Computed values

Task: estimate the transition-state theory on r²SCAN+rVV10 result for the reaction O-[C5H13O2Si]* + HfCl4 → O-HfCl3* + [C5H13O2Si]Cl at a full inhibitor layer of trimethoxy(propyl)silane (bound by Si(nPr)(OMe)3 + H* → SiC5H13O2* + CH4O; 2.8 per nm²) on amorphous SiO2 with 4.1 OH/nm² (10 Pa gas pressure, 1.45 nm² cell) (remark: not checked against measurements; one patch of a glass that a learned potential made; the slab has a lower form; with estimated vibrations).
Answer: log10 of the first-order pre-exponential factor for reaction of the adsorbed species in s⁻¹ at 250 °C 13.1 and decadic logarithm of the rate coefficient in s⁻¹ for reaction out of the adsorbed state at 250 °C -13.6